Formula; Symmetry; System; Method; Remark; Highest-frequency Γ mode without LO–TO splitting [cm-1]
titanium disulfide (TiS2); P6_3/mmc; -1% [0001] uniaxial strain; DFT (LDA); without LO-TO splitting; 403